DFT results

r2SCAN gives AuCu3-type LuPt3 a bulk modulus B0 of 202 GPa. RPBE predicts that the (131) surface of MnFeB3 [Cmcm] has a RPBE ΔE_ads(*O) of -0.514 eV. r2SCAN predicts that tetragonal LiGaPo2 [I-42d] has a ΔHf of -0.53 eV per atom. r2SCAN+rVV10 gives triclinic RhB12S11O54 [P1] a crystal density of 2.91 g/cc, a decomposition energy ΔEd (compound minus competing phases) of 41 meV/atom and an E_coh per atom of 5.16 eV per atom. r2SCAN predicts that monoclinic Sc2Ru3Si4 [C2/c] has a crystal density of 6.34 g/cc, a decomposition energy ΔEd (compound minus competing phases) of -96 meV/atom, an E_coh per atom of 6.00 eV per atom and a density of states at the Fermi level of 0.43 per eV per atom. r2SCAN predicts that orthorhombic ZrFe6Al6 [Immm] has a G-modulus of 97 GPa and a Young's modulus of elasticity of 231 GPa. r2SCAN+rVV10 predicts that hexagonal LaNiIn [P-62m] has a net magnetization of 0.00 μB/atom. r2SCAN predicts that B20 TcSi has a crystal density of 7.83 g/cc, a decomposition energy ΔEd (compound minus competing phases) of -18 meV/atom, an E_coh per atom of 5.98 eV per atom and a density of states at the Fermi level of 0.68 per eV per atom. As measured, it has a density of 7.848 g/cm³ (X-ray). r2SCAN gives monoclinic Mo13O33 [C2] a volume per atom of 13.1 Å³/atom. HSE06 gives triclinic Ba17GaCr12S36 [P1] (remark: the magnetic order is undecided) a highest magnetic moment on any atom of 2.94 Bohr magnetons, a saturation magnetic polarisation Js of 0.04 T and a FM stabilisation energy against the most favourable competing order of -20 meV per magnetic atom. r2SCAN gives orthorhombic ErCoGa(1 0 1) surface [Pnma] (remark: on (101), with the saddle 0.33 eV below the gas) a NH3 dissociation barrier starting from the gas-phase molecule at the r2SCAN level of 0.00 eV. r2SCAN predicts that cubic ordered Nb3In0.5Al0.5(1 0 0) surface [Pm-3] has a surface energy of 2.06 J/m². r2SCAN gives monoclinic In31NbS32 [Cm] a crystal density of 4.98 g/cc, a decomposition energy ΔEd (compound minus competing phases) of 54 meV/atom and an E_coh per atom of 3.41 eV per atom. r2SCAN predicts that Ti47TaIn16 [Cm] has a ΔHf of -0.19 eV per atom. r2SCAN gives the point defect He_i in tetragonal Mg5Ag3 [P4/mmm] (remark: in a cell of 16 atoms) a binding energy for single-He insertion of -2.07 eV and a relaxation volume of one He interstitial of 16.1 Å3. r2SCAN gives orthorhombic CoNi2 [Immm] a calculated band-gap energy of 0.00 eV. r2SCAN+U gives BaMn(PO4)F2 [P21/c] a volume per atom of 13.2 Å³/atom. r2SCAN+rVV10 predicts that η-Ti4Zn2N(1 0 0) surface has a surface energy of 2.38 J/m². r2SCAN predicts that monoclinic Ce2Cu2Zn [C2/m] has a ΔHf of -0.18 eV per atom. QSGW gives orthorhombic CdSbP [I212121] a QSGW direct band gap of 1.66 eV. r2SCAN gives rhombohedral Sr4SnO6(11-20) surface [R-3c] a surface energy of 0.87 J/m². r2SCAN gives hexagonal Zr2Al3C4 [P63/mmc] a calculated band-gap energy of 0.00 eV. r2SCANh gives triclinic La7InAl7TiO24 [P1] a volume per atom of 11.2 Å³/atom. r2SCAN predicts that tetragonal Ga2GeSe [I-42d] has a crystal density of 5.09 g/cc, a decomposition energy ΔEd (compound minus competing phases) of -6 meV/atom and an E_coh per atom of 3.37 eV per atom. r2SCAN+rVV10 gives trigonal Ca2Ga3Ge [P3m1] a bulk modulus B0 of 56 GPa. the study of doping limits (r2SCAN+rVV10, against HSE06's band edges) gives Ag2HgGeTeSe3 [Cm] an n-type doping limit below the CBM of -0.11 eV, an E_pin(p-type) − E_VBM of 0.15 eV and a lesser of the p-type doping limit above EV and the n-type doping limit below EC of -0.11 eV. PBEsol predicts that cubic LiTiCoGe(1 1 0) surface [F-43m] (no spin) has a WF of 3.32 eV. r2SCAN predicts that rhombohedral AgBiTe2 [R-3m] has a net magnetization of 0.00 μB/atom. r2SCAN gives interstitial H in GdZrCu4Si4 [P4/mmm] a binding energy for single-H insertion of -0.91 eV, a relaxation volume of one H interstitial of 2.0 Å3 and a M_tot(host cell + one H atom) − M_tot(host cell) of 0.00 Bohr magnetons. r2SCAN gives monoclinic Ca2LaTaO6(1 1 1) surface [Pc] a surface energy of 1.21 J/m². r2SCAN predicts that orthorhombic ZrTa2C2(1 0 3) surface [Immm] has a WF of 3.87 eV. r2SCAN+U+rVV10 gives triclinic LaNi2AsO6 [P1] a ΔHf of -1.92 eV per atom.